Calculated properties

Within HSE06 on r2SCAN geometries, a Zn atom (bonded to 4 O; 2.80 Å from the defect) at interstitial H (charge -1; as a hydroxyl; nearest metals Ga at 2.4 Å, Zn at 2.7 Å, Ga at 2.8 Å, Zn at 2.8 Å and Zn at 3.0 Å) in amorphous indium gallium zinc oxide with an atomic ratio of In:Ga:Zn = 3:1:1 (remark: such values missed their lab check; a learned potential made the glass; it may ionize in a larger cell; metals trap two of the electrons, and in HSE06 such forms are almost never as stable as charge +1; includes a lasting rearrangement of the glass) is found to have a quadrupole coupling C_Q of ⁶⁷Zn of -27.3 MHz.

Within harmonic transition-state theory on r2SCAN+rVV10//rev-vdW-DF2, the reaction Mo(N(CH3)2)4* → Mo(CH3NCH2)(N(CH3)2)3* + H* on Mo(110) precovered with 4.6 NH per nm² (1.75 nm² cell) (remark: the same calculation in rev-vdW-DF2 missed its lab check on clean surfaces' barriers; may be too fast, as any rise to the separated fragments isn't counted) is found to have a log10 of the forward rate constant in s⁻¹ (200 °C) of 9.5, a log10 of the forward rate constant in s⁻¹ (300 °C) of 10.1, a log10 of the forward rate constant in s⁻¹ (400 °C) of 10.6 and a log10 of the reaction probability per collision from the gas (300 °C, if the layer doesn't block it) of 0.0.

An O atom (neighbours Ga at 1.82 Å (which has 4 O), Ga at 1.85 Å (4 O), Zn at 2.05 Å (5 O); 2.32 Å from the defect) at interstitial H (charge 0; as H on metal; nearest metals Zn at 1.7 Å, Ga at 2.1 Å, Ga at 2.6 Å, Ga at 2.7 Å and Ga at 3.1 Å) in amorphous indium gallium zinc oxide with an atomic ratio of In:Ga:Zn = 1:4:1 was studied in r²SCAN (remark: a learned potential made the glass; this form is never the stable one in HSE06), where its isotropic ¹⁷O hyperfine coupling equals -40.8 MHz, its principal ¹⁷O hyperfine value (smallest in size) equals -24.8 MHz, its principal ¹⁷O hyperfine value (middle in size) equals -24.9 MHz and its principal ¹⁷O hyperfine value (largest in size) equals -72.9 MHz.

Within r2SCAN on r2SCAN+rVV10 geometries, a C atom (in a molecule with no bond to the surface; bonded to H and 2 C; one of 2 alike) of intact adsorbed thiophene on non-crystalline Al2O3 carrying 7.2 OH per nm² of surface (coverage 0.90 per nm²) (remark: one small patch, and a learned potential made the glass; the surface is metastable, as it has a lower form; a bond of the surface opens) is found to have a Bader charge of C (ground state) of -0.01 e, a Bader charge of C (with the core hole, counting its charge) of -1.24 e, an adsorbate's gain of Bader electrons with the core hole (which overstates the charge transfer) of 0.08 and a range of the initial-state C 1s shifts over the like atoms (highest less lowest) of 0.26 eV.

Within RPBE//r2SCAN+rVV10, the ligand transfer O* + SF4 → O-SF3* + F*, which hands F to a top Mg atom (originally bonded to 5 O) on clean MgO(100) slab (1.41 nm² cell) (remark: not checked against measurements) is found to have an activation barrier (from the adsorbed state) of 0.53 eV, a transition-state energy (relative to the separated reactants) of 0.16 eV and a reverse barrier of 0.25 eV.

Within RPBE ΔSCF on r2SCAN+rVV10 geometries, a surface W atom (bonded to 10 W, and to C of the adsorbate; level with the adsorbate-free surface's top heavy atom; one of 2 alike) beside intact adsorbed PhSH on bare W(110) slab (coverage 0.88 per nm²) (remark: its lab check passed, but had no case like this; at best metastable, as a reacted form is lower) is found to have a core-level W 4f7/2 binding energy (from the Fermi level, calibrated to one measured line) of 31.20 eV and a core-level W 4f7/2 binding-energy shift (relative to the substrate's own line) of -0.19 eV.

Cu_ad on fcc Cu(110) (ideal cut) was studied in PBEsol (remark: not checked against measurements), where its formation energy (against the bulk) equals 0.41 eV.

Within PBEsol on rescaled r2SCAN geometries, a free-standing 1.21 nm diameter [2-1-10] nanowire of Ru [P63/mmc] (23 atoms per repeat) (remark: this method missed its lab check on elements' work functions) is found to have a work function of 4.78 eV.

Within RPBE on rescaled rev-vdW-DF2 geometries, an interstitial O atom in the subsurface layers of the Al/Ni-terminated NiAl(110) slab (the most weakly bound atom of an adsorbed layer of 5.7 O atoms/nm² (4 per cell), with the others left on the surface, most stable site 2.15 to 4.3 Å deep) (remark: the same calculation in rev-vdW-DF2 missed its lab check on pure metals; reference state: metastable, as a structure with another adatom moved lies lower) is found to have an energy relative to O on the surface of 2.35 eV.

parallel-stacked bilayer MoSe2 in AbA BcB registry (sites lettered from the bottom, anions in capitals) was studied in LDA (remark: not checked against measurements), where its valence band maximum relative to the vacuum above equals -5.340 eV and its conduction band minimum relative to the vacuum above equals -4.230 eV.

An O atom (neighbours In at 1.99 Å (which has 5 O), In at 2.06 Å (5 O), In at 2.17 Å (6 O)) in amorphous indium-gallium oxide (3:1 In:Ga) (defect-free, quenched sample 4, 1 eV broadening, energy scale calibrated to ZnO's measured peak) was studied in LAK with a full core hole on r2SCAN geometries (remark: not checked against measurements; a learned potential made the glass), where its peak cross-section of the O K-edge absorption (1st of 2 peaks) equals 0.85 Mb and its peak cross-section of the O K-edge absorption (2nd of 2 peaks) equals 0.84 Mb.

A Si atom (bonded to H and 3 C) of intact adsorbed SiHMe3 on surface-hydroxylated m-HfO2(-111) (2.3 OH_t and 2.3 OH_br per nm²) (coverage 0.76 per nm²) was studied in PBEsol ΔSCF on r2SCAN+rVV10 geometries (remark: not checked against measurements), where its core-level Si 2p3/2 binding-energy shift (relative to Si bonded to H and 3 C in gaseous SiHMe3) equals -0.27 eV.

N substituting for Zr in an isolated β-ZrNCl monolayer was studied in HSE06 (remark: not checked against measurements), where its formation energy when neutral (from N2 gas and hcp Zr) equals 10.93 eV.

GaN in the flat-layer P6_3/mmc-type hexagonal structure (planarity imposed), 33.3% of cation sites occupied by Sc (stress-free, one quasi-random Ga32Sc16N48 cell) was studied in HSE06 on r2SCAN+rVV10 geometries (remark: not checked against measurements), where its energy relative to the wurtzite phase equals 209.0 meV per formula unit.

The etch step (*Si)SiF3 + HCl(g) → *SiH + SiClF3(g) (HCl breaking the last Si-Si back bond) on (111)-oriented silicon in which every top surface atom carries one H atom (1.15 nm² cell) was studied in r2SCAN+rVV10 (remark: its k-points omit Γ, so the gap may be too wide), where its lowest unoccupied level of the slab (after the step, with any gaseous product gone, relative to vacuum) equals -3.62 eV.

Within HSE06 ΔSCF on r2SCAN geometries, a random atom in amorphous In-Ga-Zn oxide (In:Ga:Zn = 5:1:3) (defect-free) (remark: not checked against measurements; a learned potential made the glass) is found to have a core-level O 1s binding-energy shift (relative to its element's mean in the defect-free film, mean over the 3 sites where it's bonded to 2 In and 1 Ga) of 0.04 eV, a core-level O 1s binding-energy shift (relative to its element's mean in the defect-free film, mean over the 3 sites where it's bonded to 2 In, 1 Ga and 1 Zn) of 0.30 eV, a core-level O 1s binding-energy shift (relative to its element's mean in the defect-free film, mean over the 3 sites where it's bonded to 2 In and 1 Zn) of -0.65 eV, a core-level O 1s binding-energy shift (relative to its element's mean in the defect-free film, mean over the 7 sites where it's bonded to 2 In and 2 Zn) of 0.12 eV, a core-level O 1s binding-energy shift (relative to its element's mean in the defect-free film, mean over the 4 sites where it's bonded to 3 In) of -0.49 eV and a core-level O 1s binding-energy shift (relative to its element's mean in the defect-free film, mean over the 5 sites where it's bonded to 3 In and 1 Zn) of -0.02 eV.

the gas-phase dissociation Rh(EtCp)(C2H4)2 → Rh(C2H4)2 + EtCp was studied in ωB97M-V//ωB97X-D3(BJ) (remark: not checked against measurements), where its bond dissociation energy at 0 K equals 3.35 eV.

interstitial oxygen in amorphous indium gallium zinc oxide (In:Ga:Zn = 5:1:6) (at a site where it rests at charge 0 as a peroxide ion, with O bonded to In at 2.17 Å, Zn at 2.21 Å, In at 2.55 Å, and O bonded to In at 2.13 Å, In at 2.38 Å, In at 2.41 Å) was studied in r²SCAN (remark: a learned potential made the glass; not checked against measurements, and a related check on crystals missed; a single hole may be bound too weakly; one site in one model), where its transition level below conduction band (0/-1) equals 0.41 eV and its transition level above valence band (0/-1) equals 0.56 eV.

An O atom (bonded to 2 In, 1 Ga and 1 Zn; 2.89 Å from the defect) at interstitial H (charge +1; as a hydroxyl; nearest metals Zn at 2.5 Å, Zn at 2.6 Å, Ga at 2.7 Å, In at 2.7 Å and In at 2.9 Å) in amorphous In-Ga-Zn oxide (In:Ga:Zn = 2:2:1) was studied in r²SCAN (remark: such values missed their lab check; a learned potential made the glass), where its quadrupole coupling C_Q of ¹⁷O equals -2.16 MHz and its field-gradient asymmetry η equals 0.89.

gaseous TiF2Cl2 (name: dichlorodifluorotitanium) was studied in r2SCAN-D4//ωB97X-D3(BJ), where its vertical ionization energy equals 11.81 eV.

Within LAK on r2SCAN geometries, an In atom (neighbours O at 2.10, 2.11, 2.12, 2.12 and 2.18 Å; nearest metal Zn at 2.98 Å; 4.72 Å from the defect) at an O vacancy (charge +1; the missing O was bonded to 4 Zn; nearest metals Zn at 1.8 Å, Zn at 1.9 Å, Zn at 2.0 Å, Zn at 3.0 Å and Zn at 3.3 Å) in amorphous indium gallium zinc oxide with an atomic ratio of In:Ga:Zn = 1:1:4 (remark: not checked against measurements; a learned potential made the glass; it may ionize in a larger cell; the isotropic part lacks core polarization; this form is never the stable one in HSE06) is found to have an isotropic ¹¹⁵In hyperfine coupling of 144 MHz, a principal ¹¹⁵In hyperfine value (smallest in size) of 142 MHz, a principal ¹¹⁵In hyperfine value (middle in size) of 143 MHz and a principal ¹¹⁵In hyperfine value (largest in size) of 146 MHz.

the attack of OH⁻(aq) that breaks the Ti–O bond of Ti(OH)3-OSi(OH)3 (a cluster representing titanium silicate) (3 further explicit waters, etchant at 1 mol/L, hydrolysis) was studied in r2SCAN-D4/SMD//B3LYP-D4 (remark: this method missed its lab check; the vibrations don't confirm a saddle; includes the metal's uptake of water; the metal may hold too few waters; forms with a further bridge, which can be much lower, were left out), where its Gibbs energy of the transition state relative to the separated reactants (Ti-O breaks, 25 °C) equals -18.2 kJ/mol.

Within HSE06 on r2SCAN geometries, a Zn atom (neighbours O at 1.95, 1.97, 1.97 and 2.21 Å; H at 1.83 Å; nearest metal Zn at 2.83 Å; 1.83 Å from the defect) at interstitial H (charge 0; as H on metal; nearest metals Zn at 1.8 Å, Zn at 1.8 Å, In at 2.9 Å, In at 3.0 Å and Zn at 3.2 Å) in amorphous indium-zinc oxide (1:1 In:Zn) (remark: a learned potential made the glass; the structure isn't a minimum in HSE06; the isotropic part lacks core polarization; this form is never the stable one in HSE06) is found to have an isotropic ⁶⁷Zn hyperfine coupling of -45.6 MHz, a principal ⁶⁷Zn hyperfine value (smallest in size) of -31.2 MHz, a principal ⁶⁷Zn hyperfine value (middle in size) of -49.6 MHz and a principal ⁶⁷Zn hyperfine value (largest in size) of -56.1 MHz.

interstitial O in amorphous In-Ga-Zn oxide (In:Ga:Zn = 1:1:2) (at a site where it rests at charge 0 as a peroxide ion, with O bonded to Ga at 1.90 Å, In at 2.47 Å, and O bonded to Ga at 1.89 Å, Zn at 2.03 Å) was studied in r²SCAN (remark: a learned potential made the glass; not checked against measurements, and a related check on crystals missed; a single hole may be bound too weakly; one site in one model; includes a lasting rearrangement of the glass; a lower form of another sort isn't counted), where its effective correlation energy U equals -1.12 eV.